Calculated properties

Q: What does HSE06 give for a Mg5CdO6(10-1) slab in C2/m, #12 (O-terminated, with Mg5CdO4 beneath, from the bulk band edges)?
A: The electron affinity χ is 0.99 eV.

In the lab, Bi2Te3 (R-3m) shows an electron affinity of 5.2 eV.
Q: What does HSE06 give for a bismuth(III) telluride(001) slab in C2/m, #12 (terminated by 2 Te, with Bi beneath, from the bulk band edges)?
A: The electron affinity χ is 4.77 eV.

Q: What does r²SCAN+rVV10 give for a Tl3SbS4(001) slab in P-1, #2 (Tl-terminated, with S beneath, from the bulk band edges)?
A: The electron affinity χ is 3.45 eV.

Q: What does HSE06 give for the (001) surface of Cu4Ga3AlSe8 in P1 (ending in Se over Ga, Se, Ga, Se, Cu, Se, Cu, Se and Ga, from the bulk band edges)?
A: The electron affinity χ is 4.13 eV.

Q: What does HSE06 give for a Zn2Sn2Sb3As(001) slab in C2, #5 (terminated by half a layer of Sb, with Zn beneath, from the bulk band edges)?
A: The electron affinity χ is 4.16 eV.

Q: What does r2SCAN give for the (110) surface of beta-ZnP2 in P21/c (ending in 2 Zn over ZnP, from the bulk band edges)?
A: The electron affinity χ is 3.60 eV.

Task: estimate the r²SCAN+rVV10 result for a Cs3HgCl5(011) slab in Pnma, #62 (Cl-terminated, with Cl and Cs beneath, from the bulk band edges).
Answer: electron affinity χ 3.49 eV

Task: estimate the HSE06 result for a Sr2C3(100) slab in Fdd2, #43 (SrC-terminated, with C beneath, from the bulk band edges).
Answer: electron affinity χ 0.53 eV

As measured, SiO2 (amorphous) has an electron affinity of 0.9 eV (300 K, approximate).
Task: estimate the HSE06 result for an α-cristobalite silicon dioxide(100) slab in P41212, #92 (O-terminated, with Si beneath, from the bulk band edges).
Answer: electron affinity χ 2.77 eV

Q: What does HSE06 give for the (11-1) surface of GdTaO4 in P2/c (ending in O over 2 O, from the bulk band edges)?
A: The electron affinity χ is 2.49 eV.

Task: estimate the HSE06 result for a NiCoCr4S8(100) slab in F-43m, #216 (Ni-terminated, with Cr2S4 beneath, from the bulk band edges).
Answer: electron affinity χ 4.92 eV

Task: estimate the r²SCAN+rVV10 result for a zinc bis(trifluoromethanesulfonyl)imide(001) slab in P21/c, #14 (terminated by F (out of NOF), with F, CF, NO (out of NOF), S, OF, S, O, C, O, ZnF4, O, C, O, S, OF, S and NOF beneath, from the bulk band edges).
Answer: electron affinity χ 1.75 eV

Q: What does r²SCAN+U give for a double perovskite Ba2MnMoO6(110) slab in Fm-3m, #225 (terminated by 2 O, with Ba2MnMoO2 beneath, from the bulk band edges)?
A: The electron affinity χ is 3.49 eV.

Q: What does HSE06 give for a Cs3AlGe2O7(110) slab in C2/c, #15 (terminated by half a layer of Cs4O2, with Ge beneath, from the bulk band edges)?
A: The electron affinity χ is -0.42 eV.

Q: What does r²SCAN+U give for an AlWO4(111) slab in Cmmm, #65 (terminated by 2 O, with AlW beneath, from the bulk band edges)?
A: The electron affinity χ is 3.74 eV.

Q: What does HSE06 give for a Hf3SiO8(110) slab in P-43m, #215 (HfSiO4-terminated, with 2 O beneath, from the bulk band edges)?
A: The electron affinity χ is 1.81 eV.

Task: estimate the r2SCAN result for a tetragonal potassium tetrahydroborate(110) slab (terminated by 2 H, with KB beneath, from the bulk band edges).
Answer: electron affinity χ 0.55 eV

Task: estimate the HSE06 result for a half-Heusler ThPtSn(110) slab (ThPtSn-terminated, with ThPtSn beneath, from the bulk band edges).
Answer: electron affinity χ 3.00 eV

Q: What does r2SCAN give for a silver metagermanate(001) slab in P212121, #19 (Ag-terminated, with O beneath, from the bulk band edges)?
A: The electron affinity χ is 5.99 eV.

Task: estimate the r2SCAN result for a magnesium tetraborate(210) slab in Cmcm, #63 (terminated by O (out of B3O6), with BO, B2O3 (out of B3O6), Mg, BO3 (out of B3O6), BO, B3O5 (out of B3O6) and Mg beneath, from the bulk band edges).
Answer: electron affinity χ 0.89 eV

Task: estimate the HSE06 result for a Ba2InIrO6(001) slab in C2/m, #12 (terminated by half a layer of In, with O beneath, from the bulk band edges).
Answer: electron affinity χ 4.15 eV

Q: What does r2SCAN give for a BaGe7P12(02-21) slab in R-3, #148 (terminated by half a layer of Ge, with P beneath, from the bulk band edges)?
A: The electron affinity χ is 3.79 eV.

Task: estimate the r2SCAN result for an orthorhombic distrontium silicide(001) slab (Sr-terminated, with Si beneath, from the bulk band edges).
Answer: electron affinity χ 1.80 eV

Task: estimate the r2SCAN result for the (011) surface of Ca2P2Se6 in P21/c (ending in CaSe over Se, from the bulk band edges).
Answer: electron affinity χ 3.16 eV